Calculated properties

monoclinic hafnium oxide, substitutional Lu impurity at the Hf site (Lu(Hf)), charge +1, spin 1, about C1 symmetry, nucleus: Lu with 7 O at 2.15 to 2.35 Å, part of the defect, 2.35 Å from the atom with the most spin; PBEsol on HSE06 geometries (remark: a lower, rearranged state exists); net spin on the atom (in its Voronoi cell): 0.032 electrons